According to HSE12s, Ni₂SnS₃ [P3̄m1, trigonal] (remark: doubtful: it relaxed to a cell whose proportions differ from the given one's by over 8%) has a largest single-site spin moment (m_max) of 1.688 μB. According to DFT-HSE06, Hf substituting for Mo in 2H-MoTe2 [P63/mmc] (1 in 8) (remark: doubtful) has a calculated HOMO-LUMO gap of 0.117 eV. At the DFT-HSE06 level, the RuMnScSi₂ (100) surface [I4̄m2, tetragonal] (3.9 Å thin film) shows a calculated energy band gap of 0.00 eV. At the HSE12 level, the GaCr₂C (112̄0) surface [R3̄m, rhombohedral] (4.3 Å thin film) shows a magnetic moment per atom of 1.45 Bohr magnetons per atom. According to DSH, Ni substituting for Ag (site 1 of 3) in Ag6TaNbTe8 [P-4m2] (1 in 12) (remark: doubtful) has a calculated widest DOS gap near the Fermi level EF of 2.146 eV and a calculated HOMO-LUMO gap of 2.146 eV. At the DFT-PBEsol level, the AlGaB₂P₄ (010) surface [Cm, monoclinic] (3.5 Å thin film) shows an electron affinity of 4.26 eV. At the SevenNet-l3i5 (machine-learned potential) level, NbSr₄Sb₃O₁₄ [Cm, monoclinic] shows a G_Hill of 56.14 GPa, an E_Hill of 145.5 GPa, a largest normal-mode wavenumber at the simulation cell's Brillouin-zone center of 803.0 cm^-1, a νH of 0.296, a speed of sound (longitudinal, polycrystalline) of 6.014 km/s and a transverse wave speed cT in a polycrystalline solid of 3.238 km/s. According to PBEsol+DMFT, the Ni₃Rh (111) surface [Pm3̄m, cubic] (4.1 Å thin film) has a largest local d moment surviving at long times in the paramagnet of 0.419 μB, a maximum short-time (τ = 0) d-shell moment of 1.232 μB and an effective mass enhancement of 2.230.